Calculated properties

zero-bias MIM junction of FE Hf0.5Zr0.5O2(111) (Pca2_1) with Ru(0001) on both sides, 6-cation-plane ordered-alloy film, hcp Ru electrodes strained to the film's in-plane lattice, abrupt monodomain model, P referenced to cubic fluorite, top electrode's interfacial plane replaced by Pt, polarization directed away from the top interface by PBEsol on r2SCAN+rVV10 geometries (remark: not checked against measurements) => shift in the top-interface electron SBH from the unmodified interface's 0.48 eV
parallel-plate capacitor of wurtzite-type Al0.67Sc0.33N(0001) with both Mo(110) plates grounded, 8 cation planes thick, ordered alloy with zigzag chains of the rarer cation, bcc Mo strained to fit the film, abrupt single-domain model, with W in place of the metal of the electrode's first plane at its top interface, polarized away from the top interface by LDA on r2SCAN+rVV10 geometries (remark: not checked against measurements) => shift in the top-interface electron SBH from the unmodified interface's -0.04 eV